DFT results

Within r2SCAN, monoclinic Al19Ir6 (space group C2/m, monoclinic) is found to have a net magnetic moment μ of 0.00 Bohr magnetons per atom. Within r2SCAN, cubic PtSrSi (space group P213, cubic) is found to have a net magnetic moment μ of 0.00 Bohr magnetons per atom. Within HSE06, monoclinic CaSbO3 (space group P21/c, monoclinic) is found to have a net magnetic moment μ of 0.00 Bohr magnetons per atom. tetragonal HgCs2SiTe4 (space group I-42m, tetragonal) was studied in r2SCAN+rVV10, where its net magnetic moment μ equals 0.00 Bohr magnetons per atom. Within r2SCAN+rVV10, SrGa3Ge (space group I4mm) is found to have a net magnetic moment μ of 0.00 Bohr magnetons per atom. Within r2SCAN+rVV10, AgAlGeSe4 (space group I-4) is found to have a net magnetic moment μ of 0.00 Bohr magnetons per atom. hexagonal Bi2RuLa6 (space group P-62m, hexagonal) was studied in r2SCAN+rVV10, where its net magnetic moment μ equals 0.27 Bohr magnetons per atom. Within HSE06+D3, alpha-La2S3 is found to have a net magnetic moment μ of 0.00 Bohr magnetons per atom. Within r2SCAN+rVV10, chalcopyrite AlAgS2 is found to have a net magnetic moment μ of 0.00 Bohr magnetons per atom. Within r2SCAN+rVV10, monoclinic CuC2N4H3 (space group P21/c, monoclinic) is found to have a net magnetic moment μ of 0.00 Bohr magnetons per atom. AlAs3O6 (space group Cmc21) was studied in r2SCAN+rVV10, where its net magnetic moment μ equals 0.00 Bohr magnetons per atom. cubic Pd3CoSi8 (space group Pm-3m, cubic) was studied in PBEsol, where its net magnetic moment μ equals 0.00 Bohr magnetons per atom.